Computed values

PBEsol run on hexagonal LaScO3 (lanthanum scandium oxide) (P6_3/mmc), +2% [0001] uniaxial strain finished: strain-induced change in total energy = 2.444 meV/atom, uniaxial stress σ (positive in tension) = 2.785 GPa
revPBE run on spinel MgGa2O4 (Fd-3m), (001)-plane biaxial strain: +4.5%, cell clamped out of plane finished: strain-induced change in total energy = 40.82 meV/atom, direction-averaged in-plane stress σ_ip (positive for tension) = 11.60 GPa
GFN1-xTB (tight binding) run on trigonal ZrSe2 (zirconium selenide) (P-3m1), -1.5% [11-20] uniaxial strain (remark: doubtful: it relaxed to a cell whose proportions differ from the given one's by over 8%) finished: strain-induced change in total energy = 1.254 meV/atom, uniaxial stress σ (positive in tension) = -1.106 GPa
SevenNet-l3i5 (machine-learned potential) run on tetragonal BaMnSb2 (barium manganese antimonide) (I4/mmm), +1.5% [110] uniaxial strain finished: strain-induced change in total energy = 0.931 meV/atom, uniaxial stress σ (positive in tension) = 0.641 GPa